Q: What does r²SCAN+rVV10 give for a surface Hf atom (bonded to 7 O; 2.2 Å below the surface's top heavy atom; one of 2 alike) of bare a-HfO2 (remark: one small patch, and a learned potential made the glass)?
A: The d_min(Hf–O) is 1.97 Å and the max. Hf-O bond distance is 2.46 Å.

Q: What does ωB97M-V//ωB97X-D3(BJ) give for RuF(CO)2⁻(g) → Ru(CO)2(g) + F⁻(g) (remark: not checked against measurements; unsure, as CCSD(T) disagrees)?
A: The energy of dissociation at 0 K is 3.89 eV.